amorphous Si3N4 with surface densities of 4.3 NH2 and 4.3 NH per nm², reaction N-H* + MoCl5 → N-MoCl4* + HCl at a full inhibitor layer of acetic acid (bound by AcOH + NH2* → C2H3O2* + NH3; 4.3 per nm²), in-plane cell area 1.16 nm²; optB88-vdW//r2SCAN+rVV10 (remark: not checked against measurements; its edge-sharing tetrahedra may be unusually reactive; one patch of a glass that a learned potential made; the by-product is still bonded; the slab has a lower form); reaction energy ΔE_r from isolated reactants to the intermediate before by-product release: -0.85 eV
amorphous SiO2 with 4.1 OH per nm², reaction [C2H3O2]* + TiCl4 → Cl* + [C2H3O2]TiCl3 at a full inhibitor layer of acetic acid (bound by AcOH + OH* → C2H3O2* + H2O; 3.4 per nm²), less one molecule per cell,, 1.45 nm² cell; HSE06-D3(BJ)//r2SCAN+rVV10 (remark: not checked against measurements; one patch of a glass that a learned potential made; the slab has a lower form); ΔE, separated reactants → adsorbed products: -0.66 eV; reaction energy including product desorption, relative to the separated reactants: 0.31 eV